Computed values

GGA-PBEsol predicts that interstitial F at the ⟨100⟩ edge dislocation in Ta (Im-3m) (Burgers vector ⟨100⟩, line along ⟨011⟩, glide plane (011), one defect per 9.3 Å of line) has a F nearest-neighbour distance in bulk of 2.06 Å and a q_Löwdin(F), bulk of -0.29 e.